First-principles data

* ordered InP0.5Sb0.5 in Cm: DFT (r2SCAN) lowest optical phonon at the zone centre (negative if imaginary) 37.09 cm⁻¹
* Nb5Mo3 in P4/mmm, +2% biaxial strain in the (100) plane: DFT (r2SCAN) lowest optical phonon at the zone centre (negative if imaginary) 35.39 cm⁻¹
* Hf3Ru2Pt in P4/mmm, on the lattice of Hf3Ru2Ni: DFT-PBEsol lowest optical phonon at the zone centre (negative if imaginary) 67.35 cm⁻¹
* Pb2Sn2SeTe3 in R3m, +1% biaxial strain in the (0001) plane: hybrid DFT (HSE06) (remark: doubtful: the cells may differ in a second way, such as a distortion that only some of them made, so their differences needn't come from the stated change) lowest optical phonon at the zone centre (negative if imaginary) -45.07 cm⁻¹
* CsNa2ScP2O8 in P-3m1: SevenNet-l3i5 (machine-learned potential) lowest optical phonon at the zone centre (negative if imaginary) -133.4 cm⁻¹
* Rb4GaI5 in I4: MACE-MPA-0 (machine-learned potential) lowest optical phonon at the zone centre (negative if imaginary) 17.95 cm⁻¹
* TiRh2Al3 in P4/mmm, +0.75% biaxial strain in the (001) plane: hybrid DFT (HSE06) lowest optical phonon at the zone centre (negative if imaginary) 115.6 cm⁻¹
* SrMgZnGa2 in I-4m2, -0.75% biaxial strain in the (110) plane: PET-MAD-S 1.6 (machine-learned potential) lowest optical phonon at the zone centre (negative if imaginary) 91.35 cm⁻¹